(110) alpha-MoSi2 surface [I4/mmm], 11.4 Å thick film by DFT (LDA) (remark: doubtful: it includes the strain energy of another functional's geometry) -> surface energy 2.5 J/m^2
CoNiSi4 [R-3m], (11-20) surface, 7.5 Å film by DFT (LDA) (remark: doubtful: it includes the strain energy of another functional's geometry) -> surface energy 1.9 J/m^2
(0001) corundum-type In2O3 surface [R-3c], 7.4 Å thick film by DFT-PBE -> surface energy 1.0 J/m^2
(110) zincblende InBi surface, 9.7 Å thick film by DFT-PBE -> surface energy 0.3 J/m^2